DFT results

| formula | system | theory | mean interatomic distance from Te to the ligand's alcoholic O [Å] | average Te–O(carboxyl) bond length [Å] | mean Te–O(hydroxido) bond length [Å] | mean Te–O(H2O) bond length [Å] | number of hydrogen bonds donated to outer-sphere water molecules | number of hydrogen bonds donated to the solute by outer-shell water molecules |
|---|---|---|---|---|---|---|---|---|
| neutral complex [Te(C6H6O7)(OH)2(H2O)] in water | octahedral, singlet, ligand bound by 1 alcohol O and 2 carboxyl O, protonated at carboxyl O ×2; ligand, in any protonation state: citrate | B3LYP-D4/C-PCM with 12 explicit outer waters | 2.012 | 2.582 | 1.965 | 2.622 | 6 | 7 |